[rVV10] monoclinic SnWMoTe₆ (space group Cm): formation energy = 0.02 eV/atom
[DFT-HSE06] Ag2CuAl (space group P2/m): formation energy = -0.03 eV/atom
[r²SCAN+SOC] orthorhombic Cs₄Cu₃Ag (space group Pmm2): formation energy = 0.28 eV/atom
[DFT-PBEsol] hexagonal LaCu₂In₃ (space group P6/mmm): formation energy = -0.26 eV/atom
[r²SCAN+D3(BJ)] rhombohedral Sr₂SI₂ (space group R3̄m): formation energy = -2.31 eV/atom
[PET-OMAD-S+D3(BJ) (machine-learned potential)] triclinic MgHgSi₂As₃P (space group P1): formation energy = -0.14 eV/atom
[AM05] tetragonal ordered Pt₂Ge₀.₅Si₀.₅ (space group P4/mmm): formation energy = -0.59 eV/atom
[DFT-PBEsol] cubic Ba₃PtN (space group Pm3̄m): formation energy = -0.38 eV/atom
[PET-OMat-S (machine-learned potential)] monoclinic CsNaGe₂H₆ (space group Pm): formation energy = -0.11 eV/atom
[WC] trigonal YSc₂S₃ (space group P3̄m1): formation energy = -2.22 eV/atom
[DFT-r2SCAN] rhombohedral Mg₃Al₂O₆ (space group R3m): formation energy = -2.99 eV/atom
[PET-OMat-S (machine-learned potential)] tetragonal TaPd₂Ni (space group P4/mmm): formation energy = -0.25 eV/atom
[r²SCAN+D3(BJ)] orthorhombic LaAg₂Au₂In (space group Imm2) (remark: doubtful: it includes the strain energy of another functional's geometry): formation energy = -0.44 eV/atom
[DFT-PBEsol] HfSnS4 (space group I-4): formation energy = -0.75 eV/atom
[DFT-PBEsol] monoclinic SrMg₄S₃O₂ (space group Cm): formation energy = -1.89 eV/atom
[MS2] tetragonal CaCd₂Ag₂ (space group I4/mmm) (remark: doubtful: it includes the strain energy of another functional's geometry): formation energy = -0.11 eV/atom
[DFT-PBEsol] Pb6SnSe7 (space group R-3m): formation energy = -0.53 eV/atom
[DFT-r2SCAN] cubic MgAu₄Sn (space group F4̄3m): formation energy = -0.11 eV/atom
[PET-OMat-S (machine-learned potential)] tetragonal Pd₃Cu (space group I4/mmm): formation energy = -0.07 eV/atom
[DFT (LDA)] rhombohedral Mo₃S₅Se (space group R3): formation energy = -0.84 eV/atom
[SCAN] rhombohedral Nb₃Mo₃Al₂ (space group R32): formation energy = -0.24 eV/atom
[DFT-PBEsol] cubic NaAg₃HfS₄ (space group P4̄3m): formation energy = -0.77 eV/atom
[DFT-PBEsol] cubic MgHf₃P₄ (space group Pm3̄m): formation energy = -1.12 eV/atom
[SCAN+rVV10] monoclinic Au₂In₂TeSe₃ (space group C2) (remark: doubtful: it includes the strain energy of another functional's geometry): formation energy = -0.30 eV/atom
[MS0] monoclinic Cs₃In₂I₅ (space group C2/m) (remark: doubtful: it includes the strain energy of another functional's geometry): formation energy = -1.24 eV/atom
[RPA@r²SCAN] cubic LiTiRuSb (space group F4̄3m): formation energy = -0.61 eV/atom
[mBEEF] rhombohedral RbSnSb (space group R3m): formation energy = -0.39 eV/atom
[SCAN+rVV10] trigonal HfTi₂S₂Se₄ (space group P3m1) (remark: doubtful: it includes the strain energy of another functional's geometry): formation energy = -1.44 eV/atom
[DFT-HSE06] CaRuAl2 (space group P4/mmm): formation energy = -0.53 eV/atom
[r²SCAN+D3(BJ)-ATM] trigonal AlSc₄InN₆ (space group P3m1) (remark: doubtful: it includes the strain energy of another functional's geometry): formation energy = -1.69 eV/atom
[DFT-PBEsol] orthorhombic Ag₂MgGeS₂Te₂ (space group Fmm2): formation energy = -0.34 eV/atom
[BLYP] hexagonal cobalt cyanamide (space group P6₃/mmc) (remark: doubtful: it includes the strain energy of another functional's geometry): formation energy = 0.23 eV/atom